Simulation summary

At the r²SCAN+rVV10 level, rhombohedral Si3C (R3m) (under 10 GPa pressure) (remark: doubtful: the result may owe much to the strain of another method's geometry) shows a density of electronic states g(E) within roughly 0.2 eV on either side of the Fermi level of 0.198 states/eV per atom and a Fermi-surface average of vF of 8.723 10⁵ m/s.